Computed values

At the r2SCAN-D4//ωB97X-D3(BJ) level, the gas-phase ion-pair formation e⁻ + Mg(SMe)2 → Mg(SMe)⁺ + SMe⁻ + e⁻ (remark: not checked against measurements) shows a thermochemical threshold energy at 0 K of 8.46 eV.
At the r²SCAN level, the arsenic interstitial (As_i) in zinc-blende GaP [F-43m, #216] shows a distance from the As atom to its nearest neighbour, P (charge +3) of 2.41 Å, a distance from the As atom to its nearest neighbour, Ga (charge 0) of 2.30 Å, a distance from the As atom to its nearest neighbour, Ga (charge -1) of 2.27 Å and a distance from the As atom to its nearest neighbour, Ga (charge -3) of 2.31 Å.
At the PBEsol (partly with r2SCAN force constants) + T-matrix and Boltzmann transport level, a boron substitutional on gallium (B_Ga) in zinc-blende GaAs (N_defect = 1E+20 cm-3, zero defect charge) (remark: the same calculation in r2SCAN missed its lab check) shows a lattice thermal conductivity at 200 K of 39.4 W/(m K), a lattice thermal conductivity at 400 K of 20.4 W/(m K) and a lattice thermal conductivity at 600 K of 13.5 W/(m K).
According to r²SCAN, an O atom (bonded to 3 Ga; 3.73 Å from the defect) at an O vacancy (charge +2; the missing O was bonded to 3 Ga; nearest metals Ga at 2.0 Å, Ga at 2.1 Å, Ga at 2.7 Å, Ga at 3.0 Å and Ga at 3.0 Å) in amorphous Ga2O3 (remark: not checked against measurements; a learned potential made the glass; without the cell's charged background, about 0.2 eV higher per unit of positive charge; with the core hole its sign may differ) has an initial-state O 1s binding-energy shift (relative to its element's mean in the defect-free film) of -0.27 eV and an initial-state O 1s binding-energy shift (relative to the same atom without the defect) of -0.39 eV.
According to transition-state theory with Eckart tunneling on r2SCAN-D4//ωB97X-D3(BJ), the gas-phase protolysis Al(CH3CH(CH3)O)(CH3)2 + HCl → Al(CH3CH(CH3)O)(CH3)Cl + CH4 (remark: the same calculation in ωB97M-V missed its lab check on rates) has a log10 of the rate constant in cm³ molecule⁻¹ s⁻¹ (100 °C, high-pressure limit) of -13.0, a log10 of the rate constant in cm³ molecule⁻¹ s⁻¹ (200 °C, high-pressure limit) of -13.2, a log10 of the rate constant in cm³ molecule⁻¹ s⁻¹ (300 °C, high-pressure limit) of -13.3 and a log10 of the rate constant in cm³ molecule⁻¹ s⁻¹ (400 °C, high-pressure limit) of -13.3.
According to r2SCAN+rVV10, the reaction N-H* + N-SiCl3* → (N)2SiCl2* + HCl (later ligand exchange; following N-H* + SiCl4 → N-SiCl3* + HCl; the grafted Si is bonded to one NH of the surface) on NH2/NH-terminated β-Si3N4(0001) (6.0 NH2 nm⁻², 6.0 NH nm⁻²) (surface cell area 1.50 nm²) (remark: this method missed its lab check on barriers) has an activation barrier of 1.96 eV and a reverse barrier (from the adsorbed products) of 1.64 eV.
At the r²SCAN level, a Zn atom (neighbours O at 1.91, 1.98 and 2.06 Å; nearest metal Ga at 2.83 Å; 2.35 Å from the defect) at an O vacancy holding one H (charge 0; as H on metal; the missing O was bonded to 2 In and 2 Zn; nearest metals In at 2.1 Å, Zn at 2.4 Å, In at 2.4 Å, Zn at 2.6 Å and Ga at 4.1 Å) in low-density amorphous InGaZnO4 (5.24 g/cm³) (remark: a learned potential made the glass; this form is never the stable one in HSE06) shows a net s spin on the atom (in its PAW sphere) of 0.015 electrons, a net p spin on the atom (in its PAW sphere) of 0.023 electrons and a net d spin on the atom (in its PAW sphere) of 0.016 electrons.
At the LAK + Boltzmann transport with a constant relaxation time level, orthorhombic Pd3S [Cmcm, #63] (r2SCAN-relaxed structure, b < c < a) (remark: the same calculation in r2SCAN missed its lab check on Hall coefficients for a constant mean free path; the mean Hall coefficient's sign depends on the scattering that is assumed; so anisotropic that a polycrystal's value can lie far from the mean) shows an ordinary weak-field Hall coefficient at 295 K (negative if electron-like) (field along a) of -15.1 ×10⁻¹⁰ m³/C, an ordinary weak-field Hall coefficient at 295 K (negative if electron-like) (field along b) of -2.11 ×10⁻¹⁰ m³/C, an ordinary weak-field Hall coefficient at 295 K (negative if electron-like) (field along c) of -1.26 ×10⁻¹⁰ m³/C and an ordinary weak-field Hall coefficient at 295 K (negative if electron-like) (averaged over directions) of -6.17 ×10⁻¹⁰ m³/C.